DFT results

HSE predicts that a near-interface N dangling-bond defect (N bonded to two Si) with additional F in Si2N2O/Si(001) (within non-crystalline Si2N2O, 4.6 Å from interface no. 1) (remark: one site in one model; the site was built around H, so may be tight; a lower structure may be missing; not checked against measurements) has an energy gained by binding F, relative to interstitial F 3.3 Å into a-Si2N2O, for EF at the Si valence-band edge of 0.06 eV, a binding energy of F relative to an interstitial F 3.3 Å into the amorphous Si2N2O, EF at midgap of Si (positive = bound) of -1.06 eV and a binding energy of F relative to an interstitial F 3.3 Å into the amorphous Si2N2O, EF at the conduction-band minimum of Si (positive = bound) of -2.19 eV.